{"compound": "orthorhombic CuLa2AsS5", "space_group": "Ima2", "system": "on the lattice of La2CuSbS5", "method": "PET-OMat-S (machine-learned potential)", "remark": "without LO-TO splitting", "highest phonon wavenumber at q = 0 (without LO–TO splitting) [cm^-1]": 363}